First-principles data

At the r²SCAN level, polar orthorhombic (Pca21) Hf0.25Zr0.75O2 with Ti on 3.12% of the cation sites (stress-free, one quasi-random Zr24Hf7TiO64 cell, single domain, axis 1 the long one and 3 along the polarization as counted from fluorite) (remark: not checked against measurements) shows a piezoelectric constant d33 of -2.2 pm/V, a piezoelectric constant d31 of -6.3 pm/V, a piezoelectric constant d32 of -3.0 pm/V, a piezoelectric constant d15 of -5.7 pm/V, a piezoelectric constant d24 of 7.7 pm/V and a piezoelectric constant d33,f of a clamped film (along c) of -4.52 pm/V.
At the HSE06 level, cation–anion codoped Pca2₁ Hf0.5Zr0.5O2 (La on 12.5% of cation sites, F on 6.25% of anion sites) (stress-free, one quasi-random Hf14Zr14La4O60F4 cell, single domain, axis 1 the long one and 3 along the polarization as counted from fluorite) (remark: not checked against measurements) shows a piezoelectric constant d33 of -1.7 pm/V, a piezoelectric constant d31 of -7.4 pm/V, a piezoelectric constant d32 of -0.8 pm/V, a piezoelectric constant d15 of -5.3 pm/V, a piezoelectric constant d24 of 6.5 pm/V and a piezoelectric constant d33,f of a clamped film (along c) of -3.72 pm/V.
According to HSE06, polar o-HfO2 with 12.5% of the cations replaced by Ho and 3.12% of the O sites left vacant as compensation (stress-free, one quasi-random Hf28Ho4O62 cell, single domain, axis 1 the long one and 3 along the polarization as counted from fluorite) (remark: not checked against measurements) has a piezoelectric constant d33 of -0.7 pm/V, a piezoelectric constant d31 of 0.1 pm/V, a piezoelectric constant d32 of -2.3 pm/V, a piezoelectric constant d15 of 1.9 pm/V, a piezoelectric constant d24 of 7.3 pm/V and a piezoelectric constant d33,f of a clamped film (along c) of -1.39 pm/V.
According to LDA, polar orthorhombic (Pca21) ZrO2 with Sr on 6.25% of the cation sites and Ta on 12.5% of the cation sites (stress-free, one quasi-random Zr26Ta4Sr2O64 cell, single domain, axis 1 the long one and 3 along the polarization as counted from fluorite) (remark: not checked against measurements) has a piezoelectric constant d33 of -1.9 pm/V, a piezoelectric constant d31 of -1.1 pm/V, a piezoelectric constant d32 of -4.0 pm/V, a piezoelectric constant d15 of -0.4 pm/V, a piezoelectric constant d24 of 13.4 pm/V and a piezoelectric constant d33,f of a clamped film (along c) of -3.62 pm/V.
At the GGA-PBEsol level, polar orthorhombic (Pca21) HfO2 with Mg on 3.12% of the cation sites and Ta on 6.25% of the cation sites (stress-free, one quasi-random Hf29Ta2MgO64 cell, single domain, axis 1 the long one and 3 along the polarization as counted from fluorite) (remark: not checked against measurements) shows a piezoelectric constant d33 of -2.0 pm/V, a piezoelectric constant d31 of -3.1 pm/V, a piezoelectric constant d32 of -1.8 pm/V, a piezoelectric constant d15 of -2.8 pm/V, a piezoelectric constant d24 of 7.6 pm/V and a piezoelectric constant d33,f of a clamped film (along c) of -3.51 pm/V.
At the HSE06 level, polar o-Hf0.75Zr0.25O2 with 6.25% of the cations replaced by Ca and 3.12% of the O sites left vacant as compensation (stress-free, one quasi-random Hf23Zr7Ca2O62 cell, single domain, axis 1 the long one and 3 along the polarization as counted from fluorite) (remark: not checked against measurements) shows a piezoelectric constant d33 of -1.1 pm/V, a piezoelectric constant d31 of -2.5 pm/V, a piezoelectric constant d32 of -2.4 pm/V, a piezoelectric constant d15 of -3.2 pm/V, a piezoelectric constant d24 of 5.4 pm/V and a piezoelectric constant d33,f of a clamped film (along c) of -2.58 pm/V.